Crystal	System	Functional	Remark	Initial-state O 1s core-level shift (CLS) from the mean O binding energy in the defect-free film [eV]	Initial-state contribution to the O 1s binding energy shift, referenced to the same atom with no defect present [eV]
amorphous InGaZnO4 (cooled at 270 K/ps)	O atom (bonded to 2 In and 1 Zn; 3.45 Å from the defect) at an O vacancy holding one H (charge -1; as H on metal; the missing O was bonded to 1 In and 3 Zn; nearest metals In at 1.6 Å, In at 1.8 Å, Zn at 2.0 Å, Zn at 3.6 Å and In at 3.9 Å)	DFT-r2SCAN	not checked against measurements; a learned potential made the glass; metals trap two of the electrons, and in HSE06 such forms are almost never as stable as charge +1; includes a lasting rearrangement of the glass; without the cell's charged background, about 0.2 eV higher per unit of positive charge; with the core hole its sign may differ	-0.08	0.11